Calculated properties

Crystal	Symmetry	System	Method	Remark	Computed direct gap E_g,dir [eV]
K4CdAs2	R-3m	-	GGA-PBEsol	-	0.743
HfZrSnS6	R-3	-	SOGGA11	-	1.196
HfCl4	P2/c	+2% biaxial strain in the (001) plane	HSE06@PBE	-	5.487
C14H14N4O6	P-1	at 3 GPa	HSE06+D3(BJ)	-	3.548
monoclinic Cu2In2S3Te	No. 5	-	HSE	-	1.177
triclinic C15H10O2	No. 2	at 4.5 GPa	LDA	-	1.488
tetragonal Ga5P2AsSb2	No. 119	-	LDA	doubtful: the gap is so narrow that the bands may be crossed or inverted	0.106
orthorhombic Li3CuI4	No. 38	-	r²SCAN	-	2.726
Cs2PdS2	Cmc21	-2.4% biaxial strain in the (100) plane	GW (G₀W₀@PBE)	-	2.429
LaFCl2	R3m	+1.5% uniaxial strain along [1-100], other dimensions held	rSCAN	-	4.781
RuAl2	Fddd	-	AM05	doubtful: the gap is so narrow that the bands may be crossed or inverted	1.223
NaLiMgZrSe4	P2/m	-1.5% uniaxial strain along [100]	GGA-PBEsol	-	0.396